Simulation summary

Compound, Symmetry, System, experiment, Functional, Remark, ΔH_f [eV/atom]
In2Te2S, R3m, -, -, DFT-LDA, doubtful: it includes the strain energy of another functional's geometry, -0.32
SnC7, P-43m, -, -, DFT (PBEsol), -, 1.30
LuZrPt4, F-43m, -, -, PET-OMat-S (machine-learned potential), -, -0.95
W2TiVSe8, Cmm2, -, -, LAK, doubtful: it includes the strain energy of another functional's geometry, -0.41
MnP-type iridium monosilicide, Pnma, -, "formation enthalpy -134 kJ/mol, or -0.694 eV/atom (298 K)", MACE-MPA-0 (machine-learned potential), -, -0.71
ordered MgS0.8Se0.2, Imm2, -, -, DFT-LDA, doubtful: it includes the strain energy of another functional's geometry, -1.38
Ca2HfGeO6, P4/mmm, -, -, DFT (PBE), doubtful: it includes the strain energy of another functional's geometry, -2.63
CdV2Se4, Fd-3m, -, -, DFT (PBEsol), -, -0.57
V2O2Te, I41md, -, -, DFT (r2SCAN), doubtful: it includes the strain energy of another functional's geometry, -1.60
InAlB2N4, P-6m2, -, -, MACE-MPA-0 (machine-learned potential), doubtful: it includes the strain energy of another functional's geometry, 0.61
LaCuPCl, R3m, -, -, PET-MAD-S 1.6 (machine-learned potential), -, -1.07
Mg3CdZn2O6, P3m1, -, -, SevenNet-l3i5 (machine-learned potential), -, -1.94
HoNiGe, Pnma, -, -, DFT (PBE), -, -0.81
WTeMoO9, P-3m1, P-3m1 order with 0% unlike pairs, -, DFT (PBEsol), -, -1.65
Hf2Ti2TaN5, R3m, -, -, TPSS, doubtful: it includes the strain energy of another functional's geometry, -1.64
Fe3Pd4Ni2Si3, P-3m1, -, -, MACE-MPA-0 (machine-learned potential), -, -0.25
Pb3CGe2, I-4m2, -, -, optB88-vdW, doubtful: it includes the strain energy of another functional's geometry, 0.76
PtSSe, P3m1, P3m1 order with 25% unlike pairs, -, MACE-MPA-0 (machine-learned potential), doubtful: it includes the strain energy of another functional's geometry, -0.30
IrCuAl2, P4mm, -, -, DFT (PBEsol), -, -0.41
PbSiCSn, P3m1, -, -, DFT (r2SCAN), doubtful: it includes the strain energy of another functional's geometry, 0.48
PtOS, P3m1, -, -, vdW-DF, -, -0.49
HfTa4C5, R-3m, -, -, PET-OMAD-S (machine-learned potential), -, -0.78
TaPbS2, P63/mmc, -, -, DFT (r2SCAN), -, -1.01
RuC2, Pmmn, -, -, DFT (PBE), -, 0.47
Li2MgPb, P63/mmc, -, -, DFT (PBEsol), -, -0.26
Sr2BiTaO6, P4/mmm, -, -, DFT (PBE), -, -2.28
HfMoCSi, R3m, -, -, SevenNet-l3i5 (machine-learned potential), -, -0.54
ReGa2, P63/mmc, -, -, PET-OMAD-S (machine-learned potential), -, 0.29
Si5Ge7, P3, -, -, DFT-LDA, doubtful: it includes the strain energy of another functional's geometry, 0.04
PtCo3SiS2, R-3m, -, -, DFT (PBEsol), -, -0.15
aluminum nitride, P63/mmc, -, "AlN (P63mc): formation enthalpy -76.1 kcal/mol (298 K, dissociation pressure)", rev-vdW-DF2, -, -1.00
Sr2TiBiO6, Fm-3m, -, -, DFT (PBEsol), -, -2.44